First-principles data

Compound  Space group  System  Method  Theoretical smallest direct gap [eV]
BiCuSrS3  P2_1/m  (010) slab, t_film = 7.9 Å  hybrid DFT (HSE06)  2.157